Computed values

| crystal | symmetry | functional | result |
|---|---|---|---|
| tetragonal Sr$_{4}$GeS$_{5}$ | I4, #79 | r²SCAN+rVV10 | mean Bader charge (Sr) 1.52 e; mean Bader charge (Ge) 0.86 e; mean Bader charge (S) -1.39 e |
| Cs4RbKBi2 | P-6m2 | r²SCAN+rVV10 | energy of formation -0.5 eV per atom |
| monoclinic Ba$_{2}$LaYSe$_{4}$ | P2/m, #10 | r²SCAN+rVV10 | unscreened plasma energy of free electrons 3.93 eV; least unscreened plasma energy over polarisations 3.82 eV; lowest plasmon 1.73 eV; width of clear window above plasmon 0.00 eV; sunlight absorbed by an opaque piece 58 %; daylight through a 10 nm film 89 % |
| rhombohedral Hf$_{2}$V$_{3}$Ni | R-3m, #166 | r²SCAN | wavelength (dip in reflectance) 430 nm; reflectance (dip in reflectance) 50 % |